DFT results

## Cu8SnGe (space group P422, No. 89), -0.5% uniaxial strain along [110]
PET-OMat-S (machine-learned potential) results
energy relative to the unstrained cell: 0.124 meV/atom
uniaxial stress, positive in tension: -0.536 GPa

## ZnCoTe2 (space group P-4m2, No. 115)
rVV10 results
volume: 26.1 Å³/atom

## Hg9Li (space group Pmmm, No. 47)
WC results
density of states within about 0.2 eV of the Fermi level: 0.261 states/eV per atom

## SrCrO2 (space group P4/mmm, No. 123), -1% biaxial strain in the (100) plane
GGA-PBEsol results
computed band gap: 0.00 eV

## ScBiO4 (space group Cmmm, No. 65), +0.5% biaxial strain in the (010) plane
GGA-PBEsol results
onset of strong absorption (10 per μm): 2.072 eV
reflectance at 589 nm: 21.53 %
refractive index at 589 nm: 2.629
extinction coefficient at 589 nm: 0.482
refractive index at 193 nm: 2.091
extinction coefficient at 193 nm: 1.523

## Pb5Ge6C (space group Pm, No. 6)
PET-OMAD-S (machine-learned potential) results
remark: doubtful: it relaxed to a cell whose proportions differ from the given one's by over 8%; without LO-TO splitting
highest zone-center phonon frequency: 666 cm-1

## Ba4NiBiO8 (space group Cmmm, No. 65), +3% uniaxial strain along [001]
MACE-MPA-0 (machine-learned potential) results
volume: 17.3 Å³/atom

## Co3CuNi2 (space group P3m1, No. 156)
MACE-MPA-0 (machine-learned potential) results
formation energy: 0.03 eV/atom